DFT results

Task: estimate the r2SCAN result for the F₃Tl(0 1 0) surface in Pnma (film 10.6 angstroms in thickness).
Answer: electron affinity 7.76 eV

Q: What does HSEsol give for the (100) surface of Cs2TeCl4Br2 in I4/mmm (15.1 Å film)?
A: The electron affinity is 3.60 eV.

Q: What does vdW-DF-cx give for a (010) film of Li₂O₃Pb (approximately 14 Å thick, with Cr on the outermost Pb sites)?
A: The electron affinity is 4.91 eV.

Q: What does SCAN+rVV10 give for the Au₂I₄RbTl(0 1 0) surface in I222 (film 8.5 angstroms in thickness)?
A: The electron affinity is 3.15 eV.